Within BEEF-vdW, SnHg2GeP4 [I-4, #82] is found to have a calculated energy gap of 0.0 eV.